Compound  Symmetry  Theory  Orbital-resolved DOS at E<sub>F</sub> for Sc 3d (eV⁻¹ per Sc atom)  Orbital-resolved DOS at E<sub>F</sub> for Ag 4d (eV⁻¹ per Ag atom)  Orbital-resolved DOS at E<sub>F</sub> for In 5s (eV⁻¹ per In atom)  Orbital-resolved DOS at E<sub>F</sub> for In 5p (eV⁻¹ per In atom)
Sc6AgIn3  P21/m  r2SCAN  0.79  0.065  0.015  0.25